Computed values

| formula | space group | system | functional | remark | result |
|---|---|---|---|---|---|
| tetragonal MgPt5Sn | P4/mmm, no. 123 | neutral magnesium antisite on the platinum site (Mg_{Pt}) (12-fold site), supercell size: 28 atoms | DFT-r2SCAN | - | mean outward shift of the defect site's first shell of neighbours 0.003 Å; largest shift of a host atom 0.095 Å |
| MnCuFe3Al3 | Imm2 | - | DFT-r2SCAN | doubtful: it relaxed to a cell whose proportions differ from the given one's by over 8% | volume 12.9 Å³ per atom |
| orthorhombic HfAgZn14 | Amm2, no. 38 | - | optB88-vdW | - | density of states within about 0.4 eV of the Fermi level 0.289 states/eV per atom |
| PtAu | Pmmn | - | DFT-r2SCAN | - | lattice constant a 2.838 Å; lattice constant b 4.006 Å; lattice constant c 5.755 Å; density 19.90 g/cm³; mean distance to the nearest neighbour 2.805 Å; mean distance from Au to its 12 nearest neighbours 2.860 Å |
| tetragonal Mn4Co5Ni | P4/mmm, no. 123 | - | DFT-r2SCAN | - | density of states within about 0.4 eV of the Fermi level 0.824 states/eV per atom; spin polarisation near the Fermi level 14.35 %; largest spin moment on one atom 3.277 μB |
| orthorhombic Ge5Si7 | Pmm2, no. 25 | - | DFT-r2SCAN | doubtful | static dielectric constant 12.9 |
| monoclinic ScHOSe | P21/m, no. 11 | - | BEEF-vdW | - | electron effective mass 1.21 electron masses |
| monoclinic ScAg8Zn4 | C2/m, no. 12 | - | HISS | - | density of states within about 0.4 eV of the Fermi level 0.338 states/eV per atom |
| monoclinic SbTeI | C2/m, no. 12 | neutral tellurium antisite on the antimony site (Te_{Sb}), 36-atom supercell, referenced to the pure elements | SevenNet-l3i5+D3(BJ) (machine-learned potential) | - | formation energy 0.61 eV |
| monoclinic ordered HgS0.6Se0.4 | C2, no. 5 | (100) surface, 14.2 Å thick layer | DFT-HSE06 | - | ionization energy 6.30 eV |
| trigonal Ba3Hf2ZrO9 | P-3m1, no. 164 | nitrogen atom occupying an oxygen lattice site (N_{O}) (next to 1 Hf and 1 Zr), 1/18 substitution | DFT-HSE06 | doubtful: the run may have ended in a false, metastable or unconverged electronic or spin state | computed widest gap near the Fermi level 2.445 eV; computed gap between filled and empty levels 0.000 eV; largest spin moment on one atom 0.762 μB |
| rhombohedral Li2MgCoN2 | R3m, no. 160 | - | SOGGA | not the ground state | magnetic moment 0.36 μB per atom |
| tetragonal Al2AsBi | I-42d, no. 122 | (110) surface, 10.6 Å thick layer | DFT-HSE06 | - | mean distance to the nearest neighbour 2.521 Å; distance between the film's outermost nuclei 9.168 Å; shortest distance between two atoms 2.417 Å |
| hexagonal BaCu2In | P63/mmc, no. 194 | (10-10) surface, 11.7 Å thick layer | DFT (LDA) | - | work function 3.08 eV |
| tetragonal CdSn3Se4 | P4/mmm, no. 123 | bismuth atom occupying a tin lattice site (Bi_{Sn}) (site 2 of 2), 1/12 substitution | PET-MAD-S 1.6 (machine-learned potential) | - | substitution energy 0.30 eV |
| trigonal Rh2In2Sn | P-3m1, no. 164 | (10-10) surface, 11.5 Å thick layer | DFT-PBEsol | - | surface energy 1.49 J/m² |